First-principles data

When a neutral V interstitial in BaInVF6 (P3m1) (27-atom cell) is calculated with WC, the cell spin magnetic moment is 11 μ_B and the largest on-site spin moment is 2.501 μ_B.
When a substitutional nitrogen impurity at the sulfur site (site 1 of 5) in PtSn3S5Se3 (Pm) (1 of 10 replaced) is calculated with rVV10 (remark: doubtful: the moment doesn't fit the electron count, so bands are partly filled on this k-mesh), the cell spin magnetic moment is 0.852 μ_B and the largest on-site spin moment is 0.529 μ_B.
When a substitutional iridium impurity at the silicon site in Bi2Si3O9 (P63/m) (1 of 6 replaced) is calculated with LDA, the cell spin magnetic moment is 1 μ_B and the largest on-site spin moment is 0.545 μ_B.
We ran r2SCAN on Sn substituting for Ni in Ba3NiO4 (R-3c) (1 in 4) and found that its cell spin magnetic moment is 6 μ_B and its largest on-site spin moment is 1.405 μ_B.